compound	symmetry	system	functional	theoretical band gap [eV]
Zn3Cd5Se8	Cm, no. 8	-	GGA-PBE	0.6
ScAlIn2N4	P2/m	-2% biaxial strain in the (001) plane	GGA-PBEsol	1.0